We ran r2SCAN ΔSCF on Ca on Al's site next to interstitial H in alpha-Al2O3 (R-3c) (charge 0, atom: Ca with 6 O at 2.07 to 2.37 Å, part of the defect) (remark: such values missed their lab check, which had only other elements) and found that its Ca 2p core-level binding energy shift relative to substitutional Ca on the Al site in charge state -1 is 0.69 eV, its initial-state term of ΔE_B(Ca 2p) (reference: Ca on the Al site, defect charge -1) is 0.67 eV and its Ca 2p XPS shift due to final-state effects (referenced to calcium substituting for aluminum in the -1 charge state) is 0.02 eV.

When a La dopant on a Ca site neighboring the F self-interstitial in fluorite CaF2 (charge 0, atom: Ca with 9 F at 2.34 to 2.67 Å, 2.7 Å from the defect) is calculated with r2SCAN ΔSCF (remark: such values missed their lab check, which had only other elements), the E_B(Ca 2p) − E_B(Ca 2p, perfect crystal) is 0.15 eV, the Ca 2p initial-state CLS vs. defect-free bulk is 0.19 eV and the screening contribution to the Ca 2p binding-energy shift with respect to the pristine crystal is -0.04 eV.

When a Ca dopant on a Zr site neighboring a N dopant on an O site in baddeleyite (ZrO2) (charge +3, on the O site with 3 Zr at 2.05 to 2.16 Å, atom: Ca with 6 O at 2.15 to 2.35 Å, part of the defect) is calculated with r2SCAN ΔSCF (remark: such values missed their lab check, which had only other elements), the Ca 2p core-level binding energy shift relative to substitutional Ca on the Zr site in charge state -2 is 1.33 eV, the initial-state term of ΔE_B(Ca 2p) (reference: Ca on the Zr site, defect charge -2) is 1.34 eV and the Ca 2p XPS shift due to final-state effects (referenced to calcium substituting for zirconium in the -2 charge state) is -0.01 eV.

We ran r2SCAN ΔSCF on a Ca dopant on an Al site neighboring an O dopant on a N site in 2H-AlN (charge 0, atom: Ca with 4 N at 2.18 to 2.92 Å and 1 O at 2.21 Å, part of the defect) (remark: such values missed their lab check, which had only other elements) and found that its Ca 2p core-level binding energy shift relative to substitutional Ca on the Al site in charge state -1 is 1.11 eV, its initial-state term of ΔE_B(Ca 2p) (reference: Ca on the Al site, defect charge -1) is 1.08 eV and its Ca 2p XPS shift due to final-state effects (referenced to calcium substituting for aluminum in the -1 charge state) is 0.03 eV.